Computed values

compound & space group & case & theory & remark & result \\
\hline
La$_4$PdPt & No. 124 & - & DFT-r2SCAN & - & states at Fermi level 0.94 per eV per atom; unenhanced Sommerfeld coefficient 13.26 mJ/(mol K²) \\
Ca4MgSi2N6 & Fddd & Ca on Mg's site, in the growth that favours it most & r2SCAN with HSE06 band edges & - & formation energy with Fermi level in mid gap 0.39 eV \\
rhombohedral LaAlO$_3$ & - & strontium–vacancy defect pair (Sr$_{\mathrm{La}}$–Va$_{\mathrm{Al}}$) & DFT-HSE06 & the host may rearrange around Sr_La–v_Al(0); a level of Sr_La–v_Al may be missing & metastable transition level above valence band (0/-1) 1.50 eV; metastable transition level below conduction band (0/-1) 3.96 eV \\
CaMnGe & No. 129 & - & r2SCAN+SOC & - & orbital moments (spins along c, Mn) 0.015 μB; orbital moments (spins along a, Mn) 0.013 μB \\
Ti3Nb2In & P4/mmm & - & r2SCAN+SOC & - & magnetic anisotropy constant -0.30 MJ/m³; magnetic anisotropy energy -0.067 meV per magnetic atom \\
CaIrO$_3$ & No. 182 & - & DFT-r2SCAN & - & Curie Weiss temperature 101 K \\
Na$_2$HfSi$_2$O$_7$ & No. 2 & niobium-on-hafnium substitution, in the growth environment that most promotes this defect & r2SCAN with HSE06 band edges & - & formation energy with Fermi level at valence band top (charge +1) -3.63 eV; formation energy with Fermi level at valence band top (charge 0) 0.55 eV; formation energy with Fermi level at valence band top (charge -1) 6.03 eV; formation energy with Fermi level at valence band top (charge -2) 13.05 eV \\
ordered BaSe$_{0.5}$S$_{0.5}$ & No. 166 & chlorine-on-sulfur substitution, in the growth environment that most promotes this defect & r2SCAN+rVV10 with HSE06 band edges & further charges may be stable & formation energy with Fermi level in mid gap -1.32 eV \\